Computed values

HSE06 + SOC run on orthorhombic CuSnIrS₄ (space group Imma, no. 74), electrons in the conduction band finished: maximum PF/τ at 300 K = 2.8 ×10¹⁰ W/(m K² s), maximum PF/τ at 600 K = 10 ×10¹⁰ W/(m K² s), maximum PF/τ at 900 K = 25 ×10¹⁰ W/(m K² s)
r2SCAN meta-GGA run on triclinic BaAg₂SiSeS₃ (space group P1, no. 1) (remark: signs depend on the cell's orientation) finished: piezoelectric constant d21 = -3.4 pC/N, piezoelectric constant d22 = 2.4 pC/N, piezoelectric constant d23 = 1.0 pC/N, piezoelectric constant d24 = -3.2 pC/N, piezoelectric constant d25 = -1.0 pC/N, piezoelectric constant d26 = -0.6 pC/N